{"formula": "monoclinic AsInSe3", "sg": "#12", "case": "carriers: electrons", "xc": "HSE06 with spin-orbit coupling where it matters, at 300 K", "HSE06 electron DOS mass [m₀]": 0.38}